Computed values

| Compound | System | Functional | Remark | Energy change from the stoichiometric interface (relative to O2 and N2 at 0 K, uncorrected) [eV per O replaced] |
|---|---|---|---|---|
| ferroelectric Pca2_1 Hf0.5Zr0.5O2(001) film sandwiched between W(110) electrodes under short-circuit conditions | 8 cation planes thick, ordered alloy, bcc W strained to fit the film, abrupt single-domain model, polarization counted from cubic fluorite, with 1/2 O removed and 1/2 N added for each outermost cation at its top interface, polarized away from the top interface | LDA on r2SCAN+rVV10 geometries | not checked against measurements; includes any change in the interface's reconstruction | 1.94 |